rock salt MgO, V(Mg)-Li(Mg) pair, charge -1, spin 1, about C2v symmetry, nucleus: Mg with 6 O at 2.03 to 2.15 Å, 2.1 Å from the atom with the most spin, mean of 2 alike by r2SCAN on HSE06 geometries → e²qQ/h for ²⁵Mg -1.91 MHz, Voronoi spin population of the atom -0.005 electrons